First-principles data

formula & case & method & remark & result \\
\hline
amorphous gallium zinc oxide with an atomic Ga:Zn ratio of 1:5 & O atom (bonded to 4 Zn at 1.91 to 1.97 Å), pristine, quenched model 1 & DFT-r2SCAN & such values missed their lab check; a learned potential made the glass & quadrupole coupling C_Q of ¹⁷O 0.92 MHz; field-gradient asymmetry η 0.43 \\
amorphous In-Ga-Zn oxide (In:Ga:Zn = 1:1:4) & O atom (bonded to 1 In and 3 Zn; 3.97 Å from the defect) at an O vacancy holding one H (charge -1; as H on metal; the missing O was bonded to 2 Ga and 1 Zn; nearest metals Ga at 1.8 Å, Zn at 1.9 Å, Ga at 2.7 Å, Ga at 3.1 Å and Ga at 3.4 Å) & DFT-r2SCAN & such values missed their lab check; a learned potential made the glass; it may ionize in a larger cell; metals trap two of the electrons, and in HSE06 such forms are almost never as stable as charge +1 & quadrupole coupling C_Q of ¹⁷O 2.82 MHz; field-gradient asymmetry η 0.60 \\
amorphous gallium zinc oxide with an atomic Ga:Zn ratio of 1:1 & O atom (bonded to 1 Ga and 2 Zn; to 2 Ga and 1 Zn without the defect; 1.51 Å from the defect) at interstitial H (charge -1; as a hydroxyl; nearest metals Ga at 2.2 Å, Ga at 2.4 Å, Zn at 2.4 Å, Zn at 2.6 Å and Zn at 2.7 Å) & LAK on r2SCAN geometries & such values missed their lab check; a learned potential made the glass; metals trap two of the electrons, and in HSE06 such forms are almost never as stable as charge +1; includes a lasting rearrangement of the glass & quadrupole coupling C_Q of ¹⁷O -2.79 MHz \\
amorphous InGaZnO4 of low density (5.24 g/cm³) & O atom (neighbours Zn at 1.93 Å (which has 3 O), Zn at 1.97 Å (4 O), In at 2.11 Å (5 O), Zn at 2.26 Å (4 O); 3.2 Å from the defect) at interstitial H (charge -1; as H on metal; nearest metals Zn at 1.7 Å, Zn at 1.8 Å, In at 3.1 Å, In at 3.4 Å and Zn at 3.7 Å) & HSE06 on r2SCAN geometries & such values missed their lab check; a learned potential made the glass; the structure isn't a minimum in HSE06; usually not the lowest form at this charge; includes a lasting rearrangement of the glass & quadrupole coupling C_Q of ¹⁷O -2.69 MHz; field-gradient asymmetry η 0.73 \\
amorphous indium gallium oxide with an atomic In:Ga ratio of 1:1 & O atom (bonded to 3 Ga; 3.24 Å from the defect) at an O vacancy holding one H (charge -1; as H on metal; the missing O was bonded to 3 In and 1 Ga; nearest metals Ga at 1.7 Å, In at 1.8 Å, In at 2.5 Å, Ga at 3.6 Å and Ga at 3.7 Å) & HSE06 on r2SCAN geometries & such values missed their lab check; a learned potential made the glass; metals trap two of the electrons, and in HSE06 such forms are almost never as stable as charge +1 & quadrupole coupling C_Q of ¹⁷O 5.16 MHz \\
amorphous Ga2O3 & O atom (bonded to 3 Ga at 1.82 to 2.00 Å), defect-free, quenched sample 4 & r2SCAN with semicore states & such values missed their lab check; a learned potential made the glass & quadrupole coupling C_Q of ¹⁷O 3.88 MHz \\
amorphous 4:2:3 indium-gallium-zinc oxide & O atom (bonded to 2 In and 2 Zn; 2.70 Å from the defect) at interstitial H (charge -1; as H on metal; nearest metals Zn at 1.8 Å, In at 1.9 Å, Zn at 3.0 Å, Zn at 3.1 Å and In at 3.2 Å) & DFT-r2SCAN & such values missed their lab check; a learned potential made the glass; usually not the lowest form at this charge & quadrupole coupling C_Q of ¹⁷O -1.37 MHz; field-gradient asymmetry η 0.69 \\
amorphous In-Ga-Zn oxide (In:Ga:Zn = 3:2:1) & O atom (neighbours Ga at 1.91 Å (which has 4 O), In at 2.10 Å (6 O), In at 2.11 Å (5 O); 2.44 Å from the defect) at an O vacancy holding one H (charge -1; as H on metal; the missing O was bonded to 2 In and 2 Ga; nearest metals Ga at 2.0 Å, In at 2.1 Å, In at 2.2 Å, Ga at 2.2 Å and In at 3.5 Å) & DFT-r2SCAN & such values missed their lab check; a learned potential made the glass; metals trap two of the electrons, and in HSE06 such forms are almost never as stable as charge +1 & quadrupole coupling C_Q of ¹⁷O 2.60 MHz; field-gradient asymmetry η 0.87 \\